B1 Nb1 O4 (#216), -1% biaxial strain in the (001) plane
functional: PBEsol
min. optical phonon freq. at Γ (imag. as negative): -42.79 cm^-1
mean high-frequency relative permittivity: 2.833
directionally averaged long-wavelength refractive index: 1.683
signed birefringence (nε − nω): 0.018

Rb2LiLuF6 (Fm-3m)
functional: PET-MAD-S 1.6 (machine-learned potential)
min. optical phonon freq. at Γ (imag. as negative): 84.81 cm^-1